Computed values

AlZnRh2Fe2Ti2 [#115] by PET-OMat-S (machine-learned potential) -> compression modulus 178 GPa
SnGeO4 [#65] by rigid-ion Morse (force field) -> compression modulus 247 GPa
CsGeO6Br [P312] by MACE-MPA-0 (machine-learned potential) -> compression modulus 45 GPa
Sn4Ir5Hf [#123] by PET-OMat-S (machine-learned potential) -> compression modulus 167 GPa
CuKH3 [#139], keeping the KAuH3 lattice by DFT (PBEsol) -> compression modulus 8 GPa
AuS [#14] by rev-vdW-DF2 -> compression modulus 51 GPa
Ag3Zn [#221] by MACE-MPA-0 (machine-learned potential) -> compression modulus 79 GPa
GaNiPdTi [#216] by PET-OMat-S (machine-learned potential) -> compression modulus 156 GPa
Al4CoMn3 [#123] by MACE-MPA-0 (machine-learned potential) -> compression modulus 142 GPa
Cu4Pt5Ni [#123] by DFT (PBEsol) -> compression modulus 231 GPa
Cu3K2RbAs2 [#166] by DFT (PBEsol) -> compression modulus 27 GPa
PbCu3Te2Se2 [Fmm2] by SevenNet-l3i5 (machine-learned potential) -> compression modulus 46 GPa
Co3AgNi [#8] by EAM (force field) -> compression modulus 145 GPa
Cu2HgSiSeTe3 [Cm] by SevenNet-0 (machine-learned potential) -> compression modulus 48 GPa
Fe5ZrTi4 [#123], P = 6 GPa by DFT (PBEsol) -> compression modulus 225 GPa
La4SbP2Te [#10] by PET-OMAD-S (machine-learned potential) -> compression modulus 61 GPa